First-principles data

Formula & Space group & System & Theory & Remark & Calculated band gap [eV] \\
\hline
sodium iron hydride (NaFeH$_{3}$) & P6$_{3}$/mmc & (11$\bar{2}$0) facet, 7.5 Å film & GGA-PBEsol & - & 0.0 \\
Mn2Hg5 & P4/mbm & (100) surface, 9.7 Å film & HSE & - & 0.0 \\
Co4Cu & I4/m & (101) surface, 8.9 Å film & HSE & - & 0.0 \\
Pb$_{6}$STe$_{4}$Se & Cm & - & HSE & doubtful: the cells may differ in a second way, such as a distortion that only some of them made, so their differences needn't come from the stated change & 1.1 \\
lutetium scandium niobium silicide (Lu$_{3}$ScNb$_{4}$Si$_{4}$) & I4mm & - & HSE & - & 0.0 \\
NiAg8 & I4/mmm & - & HSE & - & 0.0 \\
manganese rhodium telluride (MnRhTe) & F$\bar{4}$3m & (110) facet, 4.3 Å film & HSE & - & 0.0 \\
ordered Li$_{2}$Si$_{0.5}$Ge$_{0.5}$S$_{3}$ & Cm & - & PBEsol+D3(BJ) & - & 1.2 \\
intermetallic Co$_{5}$RhNi$_{5}$ & P1 & - & HSE & - & 0.0 \\
intermetallic Mg$_{2}$Sc$_{3}$Pd$_{4}$ & - & (0001)-oriented slab, about 9 Å thick (on the ordered crystal's own axes), with Zr for the outermost Sc & r²SCAN & - & 0.0 \\
CuGa2AsTe2 & - & (100) film, about 10 Å thick (on the ordered crystal's own axes), with Bi for the outermost As & r²SCAN & doubtful: so small a gap may close between the k-points & 0.0 \\
cobalt telluride (Co$_{5}$Te$_{6}$) & - & (10$\bar{1}$1)-oriented slab, about 11 Å thick & r²SCAN & - & 0.0 \\
magnesium copper phosphide (MgCuP) & P4/nmm & (001) facet, 6.1 Å film & sX-LDA & - & 0.6 \\
zirconium gold germanide (Zr$_{4}$AuGe) & P4/mcc & (101) facet, 8.4 Å film & HSEsol & - & 0.0 \\
intermetallic Ti$_{6}$Cu$_{4}$In$_{3}$Pb$_{3}$ & Amm2 & - & HISS & - & 0.0 \\
CaAg2SiS4 & I222 & - & r²SCAN & - & 0.9 \\